DFT results

## Sr₂CaAg₂Al₇ (C2/m), point defect Vac_Sr⁰, 36-atom cell, from the pure elements
DFT-r2SCAN results
formation energy: 2.1 eV

## ordered ZrIn₀.₅Al₀.₅ (I4̄m2)
DFT-r2SCAN results
formation energy: -0.4 eV per atom